Compound  Symmetry  Theory  Formation energy [eV atom⁻¹]
Na₃UN₃  Pm3̄m, No. 221  DFT (PBE)  -0.51